First-principles data

According to r²SCAN, a neutral Pt vacancy in PtPdSi2 (space group P21/m) (32-atom cell) has a mean density of states in a window of roughly ±0.4 eV centred on EF of 0.250 states/eV per atom.
According to HSE, the (100) face of BaZnAlSi₂ (space group I-4m2, tetragonal) (6.7 Å film) has a vacuum work function of 3.38 eV.
According to rVV10, YInSe₃ (space group P3m1, trigonal) has an effective mass of electrons of 0.18 mₑ.
At the HSE level, an As substitutional on Ge in CaAl₃Ge (space group P1, triclinic) (20% As) (remark: doubtful) shows a mean density of states in a window of roughly ±0.4 eV centred on EF of 0.350 states/eV per atom.
According to vdW-DF-cx, the (311) face of L12 CrPt₃ (4.7 Å film) has a vacuum work function of 5.41 eV.
According to MACE-MPA-0 (machine-learned potential), SrMgH₄ (space group Cmc2₁, orthorhombic) has an average volume per atom of 12.5 Å^3/atom.
According to DFT-LDA, the (001) face of RuNiAl (space group Cmcm, orthorhombic) (9.4 Å film) has a mean density of states in a window of roughly ±0.2 eV centred on EF of 1.057 states/eV per atom.
At the N12 level, Bi₆Te₇S (space group Cm, monoclinic) (remark: doubtful: it includes the strain energy of another functional's geometry) shows an energy of mixing ΔE_mix (reference states: Bi₃Te₄ and Bi₃S₄, both in space group R-3m) of 15.29 meV/atom.
At the r²SCAN level, a neutral Se vacancy (6-fold site) in SrAg5Se4 (space group Immm) (30-atom cell) shows a mean density of states in a window of roughly ±0.4 eV centred on EF of 0.393 states/eV per atom.
At the GGA-PBEsol level, a neutral W monovacancy (site 1 of 3) in WSe₂ (space group P-6m2, hexagonal) (36-atom cell, Se-rich) (remark: doubtful: it includes the strain energy of another functional's geometry) shows a formation enthalpy of 3.22 eV.
At the HSE level, a Mn substitutional on Si (site 2 of 3) in Ge₅Si₃ (space group Pm, monoclinic) (1 in 24) shows a computed widest band gap in the vicinity of the Fermi level of 0.308 eV and a largest atomic spin magnetic moment of 4.179 μB.
According to GGA-PBEsol, Mg₃IrCu₂ (space group P-3m1, trigonal) has a computed band-gap energy of 0.00 eV.
At the r²SCAN level, a neutral Ag vacancy in Au5AgGa (space group P4/mmm) (28-atom cell) shows an average outward displacement of the defect's nearest neighbors of -0.052 Å and a max. displacement of host atoms of 0.053 Å.
At the MACE-MPA-0 (machine-learned potential) level, a neutral Cu vacancy (next to 4 Ag and 8 Cu) in Ag6Cu5Al (space group Amm2) (36-atom cell, from the pure elements) shows a formation enthalpy of 0.59 eV.
According to GGA-PBEsol, Ca₂Ni₄AlSi₃ (space group P-4m2, tetragonal) has a mean density of states in a window of roughly ±0.4 eV centred on EF of 0.625 states/eV per atom.
At the GGA-PBEsol level, a Si substitutional on Ga (next to 4 Co and 4 Fe) in FeCo₃Ga₄ (space group P4/mmm, tetragonal) (1 in 16) shows a mean density of states in a window of roughly ±0.4 eV centred on EF of 0.654 states/eV per atom, a net μ_spin per cell of 0.000 μB and a largest atomic spin magnetic moment of 0.000 μB.
At the MGGAC level, the (110) face of Fe₂AlSi (space group P4/mmm, tetragonal) (3.9 Å film) shows a mean density of states in a window of roughly ±0.2 eV centred on EF of 0.546 states/eV per atom and a largest atomic spin magnetic moment of 2.656 μB.
At the r²SCAN level, CoPd₂Al₃ (space group P4/mmm, tetragonal) shows a net spin moment of 0.09 μ_B/atom.
At the r²SCAN level, the (001) face of SrRh₂As₂ (space group P2₁/c, monoclinic) (16.7 Å film) shows a vacuum work function of 4.20 eV.
According to r²SCAN, the (110) face of Zr₃Ti₂Ag (space group P4/mmm, tetragonal) (6.5 Å film) has a vacuum work function of 3.85 eV.
At the PET-OMat-S (machine-learned potential) level, Hf2Ni2Au (space group P4/mbm) shows a minimum optical phonon frequency ω_min at the Γ point (imaginary modes negative) of 69.31 1/cm.
At the r²SCAN level, the (100) face of LiEuO₂ (space group Pnma, orthorhombic) (16.9 Å film) shows a largest atomic spin magnetic moment of 6.053 μB.
At the GGA-PBEsol level, Hf3TiIn2Al2 (space group I4mm) shows a mean density of states in a window of roughly ±0.4 eV centred on EF of 0.693 states/eV per atom, a shear modulus (VRH average) of 57.42 GPa, an E_Hill of 147.2 GPa, a largest normal-mode wavenumber at the simulation cell's Brillouin-zone center of 327.3 1/cm, an energy of mixing ΔE_mix (reference states: Ti₂InAl and Hf₂InAl, both in space group P4/mmm) of 5.581 meV/atom and a Poisson's ratio νH in the Hill approximation of 0.282.
At the r2SCAN+SOC level, a Sb substitutional on Sn (site 2 of 2) in SnGeO₄ (space group Pmmm, orthorhombic) (1 in 6) (remark: doubtful) shows a substitution energy E_sub of 1.98 eV.